Computed values

With DFT-HSE06, we obtain for BaY6Si3B6O24F2 (space group P3m1, #156) a formation energy of -3.25 eV per atom.